Computed values

Task: estimate the transition-state theory on rev-vdW-DF2//r²SCAN+rVV10 (no better than guessing on published processes) result for the initial uptake of tricarbonyl(trimethylenemethane)ruthenium after the inhibitor (dimethylamino)trimethylsilane (100 Pa; a layer with a one-molecule gap in each cell wherever it stays) on clean C54-TiSi₂(001) relative to a-SiO₂ with a surface coverage of 4.1 OH nm⁻² (precursor at 10 Pa) (remark: this method missed its lab check on sticking probabilities; first steps on ideal surfaces, not a film's selectivity; one patch of a glass that a learned potential made; the reference surface relaxed to a lower form; the slab has a lower form; this approach missed its lab check on selectivity; uptake on SiO2 is rough; uptake on TiSi2(001) is rough).
Answer: decades of uptake selectivity, TiSi₂(001) over SiO₂, at 150 °C 20.2